DFT results

formula; space group; case; functional; mean outward shift of the defect site's first shell of neighbours [Å]; largest shift of a host atom [Å]
ordered MoS1.5Te0.5; P3m1, #156; neutral missing Te atom (VTe), 24-atom cell; r²SCAN+rVV10; -0.067; 0.089
ordered In0.75Ga0.25Se0.75S0.25; P3m1, #156; neutral missing Ga atom (VGa), 32-atom cell; PBE+D3(BJ); -0.549; 1.185